Simulation summary

CsPbI3 [Pm-3m], on the lattice of CsPbBr3 by HSE06@PBE → calculated smallest direct gap 1.226 eV
Cd2SeSO8 [Pm] by HSE06@PBE → calculated smallest direct gap 4.295 eV